| formula | symmetry | system | functional | remark | bulk modulus K [GPa] |
|---|---|---|---|---|---|
| rock-salt ScP | Fm-3m | - | r2SCAN | - | 102 |
| Cd4SiGe3N8 | P-4 | - | PET-OMAD-S (machine-learned potential) | - | 160 |
| Na5AuCl4 | C2/m, No. 12 | - | PET-OMAD-S+D3(BJ) (machine-learned potential) | - | 27 |
| V5Pd | C2/m, No. 12 | - | MEAM (force field) | doubtful: it relaxed to a cell whose proportions differ from the given one's by over 8% | 175 |
| Fe5RhPt2 | I4/mmm | - | MACE-MPA-0 (machine-learned potential) | - | 204 |
| Mg2Sc2O5 | P63/mmc, No. 194 | - | PBEsol | - | 147 |
| KNa4Cl5 | Immm, No. 71 | - | HSE06 | - | 23 |
| BaAgTeF | P4/nmm, No. 129 | - | r2SCAN | - | 46 |
| Sc4SiO8 | C2/m, No. 12 | - | MACE-MPA-0 (machine-learned potential) | - | 126 |
| Cu5Au2Al | I4/mmm, No. 139 | on the lattice of Cu5Zn2Al | MACE-MPA-0 (machine-learned potential) | - | 202 |
| InCuSc2O4 | P-6m2, No. 187 | - | MACE-MPA-0 (machine-learned potential) | - | 132 |
| In6GaSb7 | R3, No. 146 | - | PBEsol | - | 44 |